Calculated properties

ZrCrGe (space group Pnma) by r2SCAN => heat of formation -0.58 eV atom⁻¹